DFT results

TM predicts that VPdS2 [P-6m2] (remark: doubtful: it includes the strain energy of another functional's geometry) has an E_form of -0.76 eV atom⁻¹.

r²SCAN predicts that BaSr4Ca [Amm2] has an E_form of 0.02 eV atom⁻¹.

OFR2 predicts that TiHf5Zr3 [P-62m] has an E_form of 0.04 eV atom⁻¹.

PET-OMat-S+D3(BJ) (machine-learned potential) gives BaScCuSe3 [P2_1/m] an E_form of -1.48 eV atom⁻¹.

LDA predicts that Cu2HgGeSe2Te2 [Fmm2] (remark: doubtful: it includes the strain energy of another functional's geometry) has an E_form of -0.05 eV atom⁻¹.

LDA predicts that Lu4Te2SeS [P2/m] (remark: doubtful: it includes the strain energy of another functional's geometry) has an E_form of -1.53 eV atom⁻¹.

PET-OMAD-S (machine-learned potential) predicts that NbW2CN2 [Amm2] has an E_form of -0.69 eV atom⁻¹.

LDA gives In2Al3P4Sb [R3m] (remark: doubtful: it includes the strain energy of another functional's geometry) an E_form of -0.30 eV atom⁻¹.

r²SCAN predicts that Mg4Zn2CoNiF16 [P-1] has an E_form of -3.15 eV atom⁻¹.

WC gives Cs2SeS2 [Cmc2_1] (remark: doubtful: it includes the strain energy of another functional's geometry) an E_form of -0.85 eV atom⁻¹.

PBEsol+D3 predicts that K3Ag2AuAs2 [C2/m] has an E_form of -0.31 eV atom⁻¹.

PBEsol predicts that Sc2Ag2SnS6 [C2/m] has an E_form of -1.01 eV atom⁻¹.

r²SCAN gives Sc4GaAlN2 [P-6m2] an E_form of -1.31 eV atom⁻¹.

PET-OMat-S (machine-learned potential) predicts that Hf2Nb4C3 [C2/m] has an E_form of -0.55 eV atom⁻¹.

HSE06 predicts that Pt2Pd3Cu [P4/mmm] (remark: doubtful: it includes the strain energy of another functional's geometry) has an E_form of -0.09 eV atom⁻¹.

LDA gives Sn2Ge6Se3Te5 [Pm] (remark: doubtful: it includes the strain energy of another functional's geometry) an E_form of -0.13 eV atom⁻¹.

PET-OMat-S (machine-learned potential) gives SrSnCdSb2 [Cmc2_1] an E_form of -0.42 eV atom⁻¹.

r²SCAN gives LaIrPdGa2 [P4/nmm] an E_form of -0.84 eV atom⁻¹.

PBEsol predicts that MgZnSc4Se8 [F-43m] has an E_form of -1.48 eV atom⁻¹.

PBEsol predicts that V4MoIr5 [P4/mmm] has an E_form of -0.47 eV atom⁻¹.

r²SCAN predicts that Ta2VO6 [P-31m] has an E_form of -2.89 eV atom⁻¹.

PBEsol gives MgIrRhAl [F-43m] an E_form of -0.74 eV atom⁻¹.

HSE06 gives Ga2PSb [P3m1] (remark: doubtful: it includes the strain energy of another functional's geometry) an E_form of -0.29 eV atom⁻¹.

r²SCAN gives Pd8SnSb2 [C2/m] an E_form of -0.45 eV atom⁻¹.